Formula & System & Theory & Result \\
\hline
[Pd(OH)$_2$(H$_2$O)$_2$] in aqueous solution & square planar, singlet & B3LYP-D4/C-PCM with no outer waters & bond length from Pd to hydroxide 1.974 Å; bond length from Pd to water 2.125 Å \\
aqueous [Pd(OH)4]²⁻ & square planar, singlet & B3LYP-D4/C-PCM with no outer waters & bond length from Pd to hydroxide 2.041 Å \\